{"formula": "AgSbAs2", "sg": "I-42d", "xc": "DFT-r2SCAN", "density [g/cm³]": 5.758, "mean nearest-neighbour distance [Å]": 2.594, "cell parameter a [Å]": 6.080, "c lattice constant [Å]": 11.84, "average of the 4 shortest interatomic distances from the Ag site [Å]": 2.578}